S substituting for Al at the (211) twin boundary in θ-CuAl2, segregant areal density 1.36 nm^-2; r2SCAN meta-GGA (remark: not checked against measurements; may include another fault beside the boundary); most-stable-site segregation energy, bulk CuAl2 same-site reference, negative when bound: -0.37 eV